{"formula": "LaIr2", "sg": "Fd-3m", "xc": "PBEsol with the coupling to phonons", "linear specific heat coefficient [mJ/(mol K²)]": 2.60}
{"formula": "ScAu2In", "sg": "Fm-3m", "xc": "PBEsol with the coupling to phonons", "linear specific heat coefficient [mJ/(mol K²)]": 6.94}